First-principles data

Calculations on Zr on La's site in hexagonal La2O3 (P-3m1) (charge 0, spin 1/2, about Cs symmetry, nucleus: La with 7 O at 2.34 to 2.77 Å, 6.4 Å from the atom with the most spin, mean of 2 alike) with PBEsol on HSE06 geometries (remark: hardly checked against measurements for such a metal; this charge is never the stable one; the isotropic part lacks core polarization) yield an A_iso(¹³⁹La) of 13.2 MHz and a ¹³⁹La dipolar hyperfine term A_dip (A∥ = A_iso + 2A_dip) of -0.28 MHz.